First-principles data

[r²SCAN] akimotoite (magnesium metasilicate), Co-on-Mg substitution (Co_{Mg}), on 1 of 8 sublattice sites: a-axis lattice constant = 4.731 Å, c-axis length = 13.59 Å, ⟨d⟩ from the doped site to its 6 NNs = 2.104 Å, lattice volume change on a per-atom basis = 0.255 %
[GGA-PBEsol] Hf-Ir-Cu compound HfIrCu₄ (F4̄3m, no. 216), Pd-on-Ir substitution (Pd_{Ir}), on 1 of 4 sublattice sites: electronic density of states near the Fermi level (within about 0.4 eV) = 0.563 states/eV per atom